Formula, Symmetry, System, Functional, E_bind (single He interstitial) [eV], Volume change on inserting one He atom [Å³], ΔM_tot of the cell on adding one He atom [μ_B]
Zr13N15, "P-1, triclinic", He interstitial, r²SCAN, -0.64, 1.6, 0.00